First-principles data

HSE06 predicts that N substituting for Ge or Si at the Si0.5Ge0.5/Si(111) heterointerface (1.95×10¹⁴ per cm²) (remark: another sort of site lies lower; the alloy is an ordered stand-in) has a segregation energy (from the interior of Si) of -0.18 eV, a segregation energy (from the interior of Si0.5Ge0.5) of -0.30 eV and a partition energy (inside Si0.5Ge0.5 less inside Si) of 0.13 eV.
r²SCAN predicts that HfSi on top of AlSb(001) has an interface energy of 1.34 J/m².
r2SCAN+rVV10 with HSE06 band edges predicts that ZrGe(001) on a GeSe(100) substrate (remark: this method failed a lab check: a barrier's change between two metals on one substrate) has an electron barrier of 0.37 eV and a hole barrier of 0.97 eV.
r2SCAN+rVV10 with HSE06 band edges predicts that Fd-3m LuIr2(111) on F-43m CdTe(110) (remark: this method failed a lab check: a barrier's change between two metals on one substrate) has an electron barrier of -0.06 eV and a hole barrier of 1.35 eV.
r2SCAN+rVV10 predicts that a Ti6O(10-10)/V3S(101) junction has a work of separation of 3.93 J/m², a shortest distance across of 2.42 Å and a contact potential of -0.79 eV.
r2SCAN+rVV10 with HSE06 band edges gives rock-salt NbN(100) on a Ge2Sb2Te5(0001) substrate (remark: this method failed a lab check: a barrier's change between two metals on one substrate) an electron barrier of -0.23 eV and a hole barrier of 0.57 eV.
r2SCAN+rVV10 predicts that P6/mmm TaB2(0001) on P63/mmc CuScO2(11-22) (remark: this method failed a lab check: work of separation) has a work of separation of 2.67 J/m².
r2SCAN+rVV10 gives a PbSe(100)/MgRh2O4(100) junction a work of separation of 1.42 J/m², a shortest distance across of 2.26 Å and an interface dipole of -1.30 eV.